[HSE06] L12-ordered Au₃Cu, +2% (110) biaxial strain, out-of-plane dimension fixed: calculated energy band gap = 0.00 eV [expt.: unstrained Au3Cu (ordered L1_2, Pm-3m): band gap = 0 eV (metallic, no gap)]
[B3PW91] Al₂BAs₃ (P3m1): calculated energy band gap = 1.63 eV
[GLLB-SC] ordered Sn₀.₂₅Si₀.₇₅ (P-4m2), at p = 0.5 GPa: calculated energy band gap = 0.40 eV
[r2SCAN] zinc copper silicide ZnCu₆Si (P-6m2): calculated energy band gap = 0.00 eV
[HSE06] InSbGeSe4 (R3m): calculated energy band gap = 0.93 eV
[r2SCAN+rVV10] WMo₃Se₄Te₄ (P3m1), +1.12% [1-100]/[11-20] shear strain: calculated energy band gap = 0.49 eV
[PBEsol] ordered Sr₀.₅Ca₀.₅Cl₂ (P4/mmm), superlattice with 1/1 periodicity: calculated energy band gap = 4.82 eV
[HSE06] intermetallic Mo₃Ni₂ (C2/m): calculated energy band gap = 0.00 eV